Calculated properties

According to TM, the (010) surface of K2AgAuS2 [C2/m] (6.3 Å film) has an ionization potential (IP) of 4.77 eV.
According to DFT (PBEsol), MgHg2S3 [Cmc21] has a cell volume per atom of 24.3 Å³/atom.